Calculations on AlB2P2Sb (P3m1, #156) (at the lattice parameters of GaB2P2Sb) with HISS yield a calculated energy gap of 1.28 eV.